Computed values

At the r²SCAN level, WRh5Ir4 (space group P1) shows an avg. Bader charge (W) of 1.22 e, an avg. Bader charge (Rh) of -0.06 e and an avg. Bader charge (Ir) of -0.23 e.